CdBe3Te4 [I-42m]
functional: r²SCAN
bulk modulus B_0: 54 GPa

TlCu2Te2 [I4/mmm]
functional: PBEsol
bulk modulus B_0: 40 GPa